DFT results

compound, symmetry, system, functional, remark, result
amorphous HfO2 with 6.7 OH per nm², -, "H2 adsorbed on a full inhibitor layer of butylphosphonic acid (bound by BuPO3H2 + OH* → PC4H10O3* + H2O; 3.3 per nm²), 1.19 nm² cell", transition-state theory on optB88-vdW//r2SCAN+rVV10, r2SCAN+rVV10 missed its lab check on layers' densities and losses; one patch of a glass that a learned potential made, log10 of the rate constant of molecular desorption in s⁻¹ (150 °C) 11.8; log10 of the rate constant of molecular desorption in s⁻¹ (250 °C) 11.6; log10 of the rate constant of molecular desorption in s⁻¹ (350 °C) 11.5; log10 of the rate constant of molecular desorption in s⁻¹ (450 °C) 11.5
single Mo adatom on a (1×1) Mo monolayer on W(110), -, -, RPBE, not checked against measurements; the added element's arrangement is assumed, hopping diffusion barrier in the easiest direction 0.601 eV
gaseous CF3CFCF2CF2CF3, -, -, ωB97M-V//ωB97X-D3(BJ), not checked against measurements, adiabatic ionization energy (the cation is rearranged) 9.17 eV
"magnesium-doped Hf0.5Zr0.5O2, monoclinic P21/c polymorph, 6.25% cation-site substitution, 3.12% of O sites vacant as compensation", -, "in-plane lattice fixed to the polar phase's (111) plane at +2% biaxial strain, most stable orientation of this phase, one Hf15Zr15Mg2O62 special quasirandom structure", HSE06 on r2SCAN+rVV10 geometries, not checked against measurements, theoretical band gap (counting any defect levels) 5.27 eV
zinc blende SiGe, -, "N substitutional on Si (N_Si), an ordered alloy, charge 0, spin 1/2, about Td symmetry, nucleus: Ge with 4 Si at 2.40 to 2.41 Å, 7.05 Å from the atom with the most spin, mean of 12 alike", PBEsol on HSE06 geometries, -, net spin on the atom (in its Voronoi cell) 0.002 electrons
amorphous Si36F8O68 representing fluorosilicate glass (SiOF) with 7 at.% F, -, "one N2 molecule, at the bottleneck of one simulation cell, within a ring of 7 Si and 7 O, centered 2.2 Å from the nearest atom of the unperturbed glass, shortest contact N···O 2.55 Å", rev-vdW-DF2 on r2SCAN+rVV10 geometries, not checked against measurements; the glass is a bond-switching model, "barrier to permeation (highest point of the easiest path through the glass, relative to the free gas) 0.78 eV; barrier to diffusion (highest point of the easiest path through the glass, relative to the lowest site) 1.05 eV"
F⁻ coordination to aqueous [PbF2(H2O)] forming [PbF3]⁻ with loss of H2O, -, -, ωB97M-V/SMD//B3LYP-D4 with no outer waters, this method missed its lab check; the method's mean absolute error on like measurements is 8.1 log units, log10 of the binding constant at 25 °C 11.8; standard Gibbs energy of reaction at 25 °C -67.2 kJ/mol
amorphous In-Zn oxide (In:Zn = 1:1), -, "O atom (bonded to 3 In; to 4 In without the defect; 2.46 Å from the defect) at an O vacancy holding two H (charge +2; as one H on metal and a hydroxyl; the missing O was bonded to 4 In; nearest metals In at 2.0 Å, In at 2.1 Å, In at 2.4 Å, In at 2.6 Å and In at 3.5 Å)", DFT (r2SCAN), such values missed their lab check; a learned potential made the glass, quadrupole coupling C_Q of ¹⁷O 4.49 MHz; field-gradient asymmetry η 0.39
β-Si3N4, P63/m, "B on Si's site next to a vacancy of N, charge +1, spin 1/2, on the N site with 3 Si at a mean 1.73 Å, about Cs symmetry, nucleus: N with 3 Si at 1.73 to 1.75 Å, 3.36 Å from the atom with the most spin, mean of 2 alike", PBEsol on HSE06 geometries, this charge is never the stable one, isotropic ¹⁴N hyperfine coupling a 0.72 MHz; axial ¹⁴N hyperfine coupling b (A∥ = a + 2b) 1.00 MHz; quadrupole coupling eQVzz/h of ¹⁴N -1.81 MHz; net spin on the atom (in its Voronoi cell) 0.025 electrons
clean Ru(0001), -, "bis(ethylcyclopentadienyl)ruthenium adsorbed on a full inhibitor layer of thiophene (bound by thiophene → C4H4S*; 2.5 per nm²), less one molecule per cell,, in-plane cell area 1.57 nm², pressure of the gas 10 Pa", transition-state theory on rev-vdW-DF2//r2SCAN+rVV10, not checked against measurements; with estimated vibrations, "log10 of the equilibrium fractional coverage by the intact molecule, ignoring reactions (250 °C) -5.4"
the asymmetric 61.9° grain boundary (1 -5 5)/(-7 -1 1) (Σ17) in L12 Zr3Al, -, -, DFT (r2SCAN), not checked against measurements; may depend on the cell's size, grain boundary energy 0.7 J/m²
MoCp2 adsorbed on Mo/Si-terminated tetragonal MoSi2(110), -, -, rev-vdW-DF2, this method missed its lab check, "formation energy (against Mo(s), CH4(g) and H2(g)) 9.78 eV"